Computed values

Crystal  Symmetry  Case  Theory  Remark  Result
cyclo[CCCHCHCH] adsorbed on Al-terminated RuAl(100) precovered with 5.6 Cl per nm²  -  in-plane cell area 1.07 nm²  rev-vdW-DF2  this method missed its lab check on clean surfaces; the layer rearranges into a higher form than its reference, and a lower one may exist; the search may have missed a lower arrangement of the layer  reaction energy of formation from gaseous CH4 and gaseous H2 5.98 eV; coverage-induced change in adsorption energy from the clean surface (positive if weaker) 0.47 eV
surface reaction SiBr* + H* → HBr* + Si* on the Si-terminated TaSi2(10-12) surface  -  -  harmonic transition-state theory on optB88-vdW//rev-vdW-DF2  the same calculation in rev-vdW-DF2 missed its lab check on barriers; the surface itself rearranges; an earlier saddle may be higher  log10 of the forward reaction rate per site in s⁻¹ at unit coverages and 200 °C -4.8; log10 of the forward reaction rate per site in s⁻¹ at unit coverages and 300 °C -1.7; log10 of the forward reaction rate per site in s⁻¹ at unit coverages and 400 °C 0.5; log10 of the site-normalized backward rate constant in s⁻¹ at unit coverages, 300 °C 8.5
sulfur substituting for germanium in a free-standing black-phosphorus-like puckered GeS monolayer  -  -  hybrid DFT (HSE06)  the same atoms are lower as another defect; an unsure charge correction; such values missed their lab check  (0/2-) thermodynamic transition level above the valence band edge 1.67 eV; (0/2-) thermodynamic transition level below the conduction band edge 0.79 eV; Fermi-level position of the 0/-2 charge-state transition, with the vacuum level as zero -3.92 eV
reaction Rh(hfac)* + O* → Rh(CF3C(O)CC(CF3)O)* + OH* on Rh(211)  -  hfac: hexafluoroacetylacetonate  optB88-vdW//rev-vdW-DF2  the same calculation in rev-vdW-DF2 missed its lab check  transition-state energy relative to the separately adsorbed reactants 2.04 eV
gas-phase reaction B(SiH3)Cl2 → B(SiH3)Cl + Cl  -  -  CCSD(T)//PBE0-D3(BJ)  not checked against measurements  bond-breaking enthalpy at 298 K 486.2 kJ/mol
gas-phase reaction WCl3(NH2)3 → WCl3(NH2)2 + NH2  -  -  a collision-limit estimate on ωB97M(2)//PBE0-D3(BJ)  not checked against measurements  upper bound on log10(k∞/s⁻¹) at 200 °C -5.5; upper bound on log10(k∞/s⁻¹) at 300 °C -1.3; upper bound on log10(k∞/s⁻¹) at 400 °C 1.7
reaction Ir(hfac)(CO)2* → Ir(CF3C(O)CC(CF3)O)(CO)2* + H* on Ir(111)  -  hfac: hexafluoroacetylacetonate  harmonic transition-state theory on RPBE//rev-vdW-DF2  -  lg(k_fwd/s⁻¹) at 200 °C 4.1; lg(k_fwd/s⁻¹) at 300 °C 5.8; lg(k_fwd/s⁻¹) at 400 °C 7.0; log10 of the site-normalized backward rate constant in s⁻¹ at unit coverages, 300 °C 3.3; reactive sticking coefficient at 300 °C (log10) -13.2
beta-PtI2  P21/c  -  r²SCAN+rVV10//rev-vdW-DF2  not checked against measurements  formation energy (from solid Pt and I₂ gas) -0.44 eV/atom
perovskite CaTiO3 with 1 Al and 1 Nb both substituting for Ti per 8 formula units  -  lowest-energy configuration found, zero stress, space group P-1, pseudocubic axes with a ≤ b ≤ c  PBEsol on r²SCAN+rVV10 geometries  not checked against measurements  a-axis Born effective charge averaged over the Al atoms 3.92 e; average Born effective charge of Al along the b axis 3.88 e; mean Born effective charge Z*cc of Al 3.93 e; a-axis Born effective charge averaged over the Nb atoms 7.87 e; average Born effective charge of Nb along the b axis 7.79 e; mean Born effective charge Z*cc of Nb 7.98 e
hexagonal GeO2  -  missing Ge atom (VGe), charge -1, spin 1/2, about C1 symmetry, nucleus: O with 1 O at 1.45 Å and 1 Ge at 1.81 Å, part of the defect, 2.9 Å from the atom with the most spin  hybrid DFT (HSE06)  this charge is never the stable one  ¹⁷O Fermi contact term -2.73 MHz; uniaxial hyperfine constant b of the oxygen-17 nucleus (A∥ = a + 2b) -1.36 MHz; ¹⁷O quadrupolar coupling constant CQ -18.3 MHz; EFG asymmetry parameter η 0.64; Voronoi atomic spin population ρ 0.006 electrons; local p-channel spin population (PAW-sphere projection) 0.005 electrons
added Na atom in a-In2O3  -  net charge +1, mean of per-cell minimum-energy sites  DFT (r2SCAN)  this method missed its lab check; a learned potential made the glass  nearest-neighbor distance of Na 2.17 angstrom
monoclinic HfO2 (P21/c) alloyed with La and P at 9.38% and 9.38% of the metal sites, respectively  -  σ = 0, single SQS configuration, Hf26La3P3O64  DFT-PBEsol  not checked against measurements  shortest lattice parameter of the pseudocubic cell 5.141 angstrom; median of the three pseudocubic lattice parameters 5.232 angstrom; largest pseudocubic lattice parameter 5.358 angstrom